{"formula": "Ca₂AgGaN (calcium silver gallium nitride)", "sg": "P2₁/m, #11", "case": "(001)-oriented surface, film thickness 14.7 Å", "xc": "r2SCAN", "surface energy [J m-2]": 0.61}
{"formula": "Sc5ZrRu6", "sg": "Immm", "case": "(001) surface, 20.2 Å film", "xc": "r2SCAN", "surface energy [J m-2]": 2.03}
{"formula": "BaSr₃S₄ (barium strontium sulfide)", "sg": "P4/mmm, #123", "case": "(110)-oriented surface, film thickness 6.1 Å", "xc": "PBEsol", "surface energy [J m-2]": 0.39}
{"formula": "Mg₂Ir₃Sb (magnesium iridium antimonide)", "sg": "P3̄m1, #164", "case": "(101̄0)-oriented surface, film thickness 15.3 Å", "xc": "MS0", "remark": "doubtful: it includes the strain energy of another functional's geometry", "surface energy [J m-2]": 1.75}